Task: estimate the SevenNet-0 (machine-learned potential) result for Al8N2AsP3Sb2 in C2.
Answer: E_form -0.5 eV per atom